rVV10 predicts that Hf2PbSe8Zr (P3m1, trigonal) has a bulk elastic modulus of 34 GPa.